Calculated properties

[ωB97M-V//ωB97X-D3(BJ)] reactant complex of the gas-phase abstraction Mo((CH3)3CN)2(N(CH3)2)2 + CH3 → Mo((CH3)3CN)2(CH3NCH2)(N(CH3)2) + CH4, calculated as a doublet (remark: not checked against measurements): relative enthalpy at 298 K (vs. separated reactants) = -9.3 kJ mol⁻¹